Simulation summary

With DFT-r2SCAN, we obtain for La2Mg2Sn3 [No. 12] a 5d-projected local density of states at the Fermi level per eV per lanthanum atom of 0.44, a 4f-projected local density of states at the Fermi level per eV per lanthanum atom of 0.11, a 5s-projected local density of states at the Fermi level per eV per tin atom of 0.012 and a 5p-projected local density of states at the Fermi level per eV per tin atom of 0.64.

With r²SCAN+rVV10 shifted to the HSE06 gap, we obtain for β-palladium dichloride a computed excess of the optical onset over the energy gap of 0.15 eV, a lowest photon energy with direct absorption coefficient α_dir ≥ 10 μm⁻¹ of 2.76 eV, an α at 589 nm (direct transitions only) of 0.00 per μm and a photovoltaic efficiency limit of a 0.5 μm film from direct optical transitions of 8.9 %.